DFT results

- titanite-type CaGe$_{2}$O$_{5}$ [C2/c, No. 15], Ga-on-Ge substitution ($\mathrm{Ga_{Ge}}$) (6-fold site), site fraction 1/8: r²SCAN+rVV10 net magnetic moment of the simulation cell (spin only) 1 μB, maximum spin magnetic moment on a single atom 0.287 μB
- Mn [P6$_{3}$/mmc, No. 194]: r²SCAN+rVV10 electronic density of states near the Fermi level (within about 0.4 eV) 1.237 states/eV per atom
- CuMoO4 [Cmcm], (100) surface, 8.4 Å film: r²SCAN+rVV10 WF 6.20 eV
- Ca4Fe4P4C3N [I4mm]: PBEsol electronic density of states near the Fermi level (within about 0.4 eV) 0.663 states/eV per atom, spin polarization near the Fermi level -36.59 %, maximum spin magnetic moment on a single atom 0.619 μB, energy relative to the composition-weighted average of CaFePN and CaFePC in their P4/nmm forms -1.734 meV atom⁻¹
- Ba3SiCl2 [Immm], (100) surface, 11.7 Å film: r²SCAN WF 2.19 eV
- CsKCdSn [Amm2]: HSE12 computed widest DOS gap near the Fermi level E$_{F}$ 0.613 eV, computed energy gap between occupied and unoccupied states 0.613 eV
- VCoNi$_{3}$Si$_{7}$ [Amm2, No. 38], Sb-on-Si substitution ($\mathrm{Sb_{Si}}$) (site 3 of 5), site fraction 1/14: HSE12s electronic density of states near the Fermi level (within about 0.4 eV) 0.291 states/eV per atom
- RaPtBr$_{3}$Cl$_{3}$ [Cm, No. 8]: r²SCAN volume per atom 30.0 A^3/atom
- Ru$_{3}$Co$_{5}$Si$_{8}$ [R3, No. 146], neutral Co monovacancy ($\mathrm{V_{Co}}$) (next to 7 Si), supercell size: 32 atoms: PBEsol electronic density of states near the Fermi level (within about 0.4 eV) 0.536 states/eV per atom, spin polarization near the Fermi level -5.02 %, net magnetic moment of the simulation cell (spin only) 1.289 μB, maximum spin magnetic moment on a single atom 0.318 μB
- Mg$_{2}$GaPN$_{4}$ [Pmn2$_{1}$, No. 31], Hg-on-Ga substitution ($\mathrm{Hg_{Ga}}$), site fraction 1/4: HSE06 (remark: doubtful: the cell isn't fully relaxed) computed widest DOS gap near the Fermi level E$_{F}$ 2.295 eV, computed energy gap between occupied and unoccupied states 0.957 eV, net magnetic moment of the simulation cell (spin only) 1 μB, maximum spin magnetic moment on a single atom 0.442 μB
- GeSi$_{11}$ [C222, No. 21], neutral Li interstitial ($\mathrm{Li_{i}}$), germanium-rich, 24 atoms/cell: LDA (remark: doubtful: it includes the strain energy of another functional's geometry) defect formation energy 0.08 eV
- Ti$_{2}$NbMn$_{3}$ [P4/mmm, No. 123], neutral antisite Nb on the Mn sublattice ($\mathrm{Nb_{Mn}}$) (next to 8 Ti), supercell size: 24 atoms: PBEsol electronic density of states near the Fermi level (within about 0.4 eV) 0.949 states/eV per atom, net magnetic moment of the simulation cell (spin only) 0.000 μB, maximum spin magnetic moment on a single atom 0.000 μB
- NaAgIn$_{2}$Te$_{4}$ [I$\bar{4}$2m, No. 121], (100) facet, 16.0 Å thick film: r²SCAN VBM depth below vacuum 4.94 eV
- Ta$_{3}$WMo$_{8}$ [P1, No. 1], neutral Ta monovacancy ($\mathrm{V_{Ta}}$) (site 2 of 3), 24-atom supercell, elemental reference states: HSE06 (remark: doubtful: it includes the strain energy of another functional's geometry) defect formation energy 4.98 eV
- CsRbO2Cl [Cm], (010) surface, 9.7 Å film: HSE06 (remark: doubtful) conduction band minimum below the vacuum level 4.08 eV
- YScSb2 [P-3m1]: LDA electronic density of states near the Fermi level (within about 0.2 eV) 0.225 states/eV per atom, average v$_{F}$ 4.962 10⁵ m/s